Calculated properties

monoclinic ordered NbW0.5Mo0.5 (space group C2/m) / HSE06 / heat of formation -0.06 eV/atom
tetragonal MgInAlTe4 (magnesium indium aluminum telluride) (space group I-4) / r2SCAN+SOC / heat of formation -0.67 eV/atom